With PBE0-D3(BJ)//ωB97X-D3(BJ), we obtain for the gas-phase dissociation AlH3(SMe2) → AlH3 + Me2S (remark: not checked against measurements) a bond dissociation energy at 0 K of 0.97 eV.
With r2SCAN-D4//ωB97X-D3(BJ), we obtain for the gas-phase dissociation HNEtMe → NHEt + CH3 (parent molecule: ethylmethylamine) (remark: not checked against measurements) a bond dissociation energy at 0 K of 3.05 eV.
With ωB97M-V//ωB97X-D3(BJ), we obtain for the gas-phase dissociation SiH2(NCMe) → SiH(NCMe) + H (NCMe: acetonitrile) (remark: not checked against measurements) a bond dissociation energy at 0 K of 3.17 eV.
With ωB97M-V//ωB97X-D3(BJ), we obtain for the MnBr2 + Br channel of gas-phase MnBr3 dissociation (remark: not checked against measurements) a bond dissociation energy at 0 K of 0.99 eV.
With CCSD(T)//ωB97X-D3(BJ), we obtain for the IrF3 + Cl channel of gas-phase IrF3Cl dissociation (remark: not checked against measurements) a bond dissociation energy at 0 K of 2.83 eV.
With CCSD(T)//ωB97X-D3(BJ), we obtain for the gas-phase dissociation SiH2(C2H4) → SiH2 + C2H4 (remark: not checked against measurements) a bond dissociation energy at 0 K of 1.85 eV.
With r2SCAN-D4//ωB97X-D3(BJ), we obtain for the gas-phase dissociation PtF3 → PtF2 + F (remark: not checked against measurements) a bond dissociation energy at 0 K of 2.43 eV.
With ωB97M-V//ωB97X-D3(BJ), we obtain for the gas-phase dissociation Me2C=CH2 → CH3C(CH)CH3 + H (parent molecule: isobutene) (remark: not checked against measurements) a bond dissociation energy at 0 K of 4.79 eV.
Calculations on the dissociation of gaseous MnI into Mn and I atoms with PBE0-D3(BJ)//ωB97X-D3(BJ) (remark: not checked against measurements; includes a large, rough spin-orbit shift) yield a bond dissociation energy at 0 K of 2.52 eV.
With B2GP-PLYP-D3(BJ)//ωB97X-D3(BJ), we obtain for the gas-phase dissociation SnH(OH)2 → SnH(OH) + OH (remark: not checked against measurements) a bond dissociation energy at 0 K of 2.33 eV.
Calculations on the FeCl(CO) + Cl channel of gas-phase FeCl2(CO) dissociation with CCSD(T)//ωB97X-D3(BJ) (remark: not checked against measurements) yield a bond dissociation energy at 0 K of 3.64 eV.
Calculations on the gas-phase dissociation SiFI3 → SiFI2 + I with B2GP-PLYP-D3(BJ)//ωB97X-D3(BJ) (remark: not checked against measurements) yield a bond dissociation energy at 0 K of 2.97 eV.
Calculations on the gas-phase dissociation C4F10 → n-C4F9 + F (parent molecule: decafluorobutane) with B2GP-PLYP-D3(BJ)//ωB97X-D3(BJ) (remark: not checked against measurements) yield a bond dissociation energy at 0 K of 5.17 eV.
With B2GP-PLYP-D3(BJ)//ωB97X-D3(BJ), we obtain for the CrO2 + Cl channel of gas-phase CrO2Cl dissociation (remark: not checked against measurements; the double hybrid and the other functionals disagree; spin-contaminated) a bond dissociation energy at 0 K of 2.08 eV.
With ωB97M-V//ωB97X-D3(BJ), we obtain for the gas-phase dissociation InMe2(O2CH) → InMe2 + O2CH (remark: not checked against measurements) a bond dissociation energy at 0 K of 4.74 eV.
With r2SCAN-D4//ωB97X-D3(BJ), we obtain for Se(CF3) → Se + CF3 (gas phase) (remark: not checked against measurements) a bond dissociation energy at 0 K of 2.58 eV.